{"formula": "(11-23)-oriented Sr3Nb2O8 surface", "sg": "R-3m", "xc": "r2SCAN+rVV10", "γ_surf [J/m2]": 0.86}